Computed values

Q: What does r2SCAN give for ordered MoIn0.5Ga0.5O4 (space group Imm2)?
A: The atomic volume is 11.3 Å^3/atom.

Task: estimate the SOGGA result for Ti2Cr (space group Cmcm) (-0.5% biaxial strain in the (001) plane).
Answer: atomic volume 14.4 Å^3/atom